MgPbBr$_4$ (space group P2/m); r²SCAN+D3(BJ); average volume per atom: 31.0 Å³ per atom
InRhF6 (space group C2/m); r²SCAN+D3(BJ); average volume per atom: 13.1 Å³ per atom